DFT results

HSE06-D3(BJ)//r2SCAN+rVV10 run on 2×1 reconstruction of the clean Si(001) surface, reaction SiHCl3(g) → SiCl3* + H* (dissociative adsorption) at the two atoms of one dimer (bare Si and bare Si), surface cell area 2.36 nm² (remark: not checked against measurements) finished: adsorption energy of the reactant before it reacts (negative values mean binding) = -0.54 eV, reaction energy with the separated reactants as the zero of energy, to the product = -2.65 eV